Calculated properties

When a neutral molybdenum vacancy (site 3 of 3) in ZrMo$_3$S$_6$Te$_2$ in No. 156 (36-atom simulation cell) is calculated with vdW-DF-cx, the density of states N(E) averaged over approximately E$_F$ ± 0.4 eV is 0.384 states/eV per atom.
We ran r²SCAN on a neutral magnesium vacancy (site 1 of 4) in Mg$_7$CuO$_8$ in No. 123 (32-atom simulation cell) (remark: doubtful: a missing or small moment may come from starting with too little spin, or none) and found that its density of states N(E) averaged over approximately E$_F$ ± 0.4 eV is 0.036 states/eV per atom.